Computed values

Compound  Space group  System  Theory  Remark  Result
K$_5$AuCO  R3m, no. 160  -  PBE+D3(BJ)  doubtful: it includes the strain energy of another functional's geometry  E$_f$ 0.1 eV/atom
AlIn$_5$As$_6$  Cm, no. 8  -1% uniaxial strain along [010]  PBEsol  -  E$_{strain}$ 0.648 meV/atom; uniaxial stress (tension positive) -0.725 GPa